First-principles data

Within RPBE, the (010) face of platinum indium antimonide (Pt$_4$InSb) (C2/m, monoclinic) (film 5.9 angstroms in thickness) is found to have a WF of 4.61 eV. Measurements on TiN (Fm-3m) find a work function of 3.74 eV. The (001) surface of rock-salt TiN (Fm-3m) (17.0 Å film) was studied in PBE+rVV10L, where its WF equals 3.06 eV. Within DFT (PBEsol), a (100)-oriented film of Fe-Co-Ni compound FeCo$_2$Ni$_2$ (slab thickness of about 11 Å, indexed in the ordered cell, Co atoms nearest the surface replaced with Cu) is found to have a WF of 4.89 eV. Within DFT (PBEsol), the (11$\bar{2}$0) face of niobium phosphide (NbP) (P$\bar{6}$m2, hexagonal) (film 6.6 angstroms in thickness) is found to have a WF of 4.10 eV. Within optB88-vdW, the ordered Ta$_{0.5}$Nb$_{0.5}$ (010) surface (Cmme, orthorhombic) (film 9.4 angstroms in thickness) is found to have a WF of 4.86 eV. Within DFT (PBEsol), the L12 Au$_3$Pd (111) surface (Pm$\bar{3}$m, cubic) (film 7.0 angstroms in thickness) is found to have a WF of 5.37 eV. Within r2SCAN meta-GGA, an isolated sheet of lithium tantalum sulfide (LiTa$_2$S$_4$) (P$\bar{3}$m1, trigonal) (layer number N = 1) is found to have a WF of 5.90 eV. Within revPBE, the rock salt LaAs (001) surface (Fm$\bar{3}$m, cubic) (film 15.3 angstroms in thickness) is found to have a WF of 3.49 eV. A (001)-oriented film of molybdenum germanide (MoGe$_2$) (slab thickness of about 12 Å) was studied in DFT (PBE), where its WF equals 4.40 eV. Within r2SCAN meta-GGA, the (100) surface of NbW2 (Fmmm) (6.4 Å film) is found to have a WF of 4.10 eV. A neutral F vacancy (site 1 of 3) in a sheet of CaFCl (36-atom cell) was studied in DFT (PBE) (remark: doubtful), where its WF equals 2.74 eV. The (11$\bar{2}$0) face of niobium molybdenum boride (NbMoB$_4$) (P6/mmm, hexagonal) (film 6.2 angstroms in thickness) was studied in DFT (PBE), where its WF equals 5.12 eV. An isolated sheet of α-TiNI (Pmmn, orthorhombic) (layer count 2) was studied in DFT-LDA, where its WF equals 5.51 eV. The (110) face of tetrataenite (FeNi) (film 7.0 angstroms in thickness) was studied in DFT (PBEsol), where its WF equals 4.72 eV. Within DFT-LDA, the (001) surface of PtCu2 (P21/m) (12.8 Å film) is found to have a WF of 5.60 eV. The (010) surface of Hf2CN (Pmmn) (9.2 Å film) was studied in DFT (PBEsol), where its WF equals 2.92 eV. Within r2SCAN meta-GGA, the (010) face of W-Mn compound WMn (Cmm2, orthorhombic) (film 4.2 angstroms in thickness) (remark: doubtful) is found to have a WF of 4.78 eV. Within DFT (PBE), the (100) face of tungsten iridium oxide (WIrO$_4$) (Cmmm, orthorhombic) (film 9.9 angstroms in thickness) is found to have a WF of 5.48 eV. the Cu$_2$SeBr (11$\bar{2}$0) surface (R3m, rhombohedral) (film 5.8 angstroms in thickness) was studied in PBE+D3, where its WF equals 5.63 eV. A (0001) film of Cu (about 15 Å thick) was studied in DFT (PBE), where its WF equals 4.75 eV. Within DFT (PBE), an isolated sheet of NbSSe (remark: doubtful) is found to have a WF of 4.77 eV. Within DFT (PBE), the Ti$_2$CN (11$\bar{2}$0) surface (R$\bar{3}$m, rhombohedral) (film 4.5 angstroms in thickness) is found to have a WF of 3.82 eV. A (10$\bar{1}$0)-oriented film of scandium vanadium nitride (Sc$_2$VN$_3$) (around 8 Å thick, {211} surface in the parent cubic setting) was studied in rev-vdW-DF2, where its WF equals 3.27 eV. I substituting for S (site 1 of 3) in a sheet of TaSn2S3Se3 (1 in 9) was studied in DFT (PBE) (remark: doubtful), where its WF equals 5.27 eV.